Computed values

[r2SCAN ΔSCF on r2SCAN+rVV10 geometries] bare Mo(110), surface Mo atom (bonded to 10 Mo, and to C and In of the adsorbate; level with the adsorbate-free surface's top heavy atom) beside the adsorbed product of the step InMe3 → InMe2* + Me*, coverage 0.89 per nm² (remark: its lab check passed, but had no case like this; the product may have lower forms): molybdenum 3d5/2 electron binding energy below the Fermi level after calibration against a single experimental peak = 227.71 eV, ΔBE(Mo 3d5/2) vs. the substrate peak = -0.19 eV, initial-state Mo 3d5/2 chemical shift referenced to the substrate signal = -0.07 eV, Mo 3d5/2 final-state shift vs. the substrate line = -0.12 eV